{"formula": "perovskite SrTiO₃ with 1 Sr replaced by Na and 1 O by F in a supercell of 4 formula units", "case": "lowest-energy arrangement identified, zero stress, space group Cm (No. 8)", "xc": "r2SCAN+rVV10", "remark": "not checked against measurements", "effective coordination number (ECoN) of Na": 10.3, "greatest distance of any Na atom from its ideal site [Å]": 0.12, "mean distance between titanium and its coordinating neighbours [Å]": 1.932, "length of the shortest bond to any titanium atom [Å]": 1.853, "effective coordination number (ECoN) of Ti": 5.6, "greatest distance of any Ti atom from its ideal site [Å]": 0.17}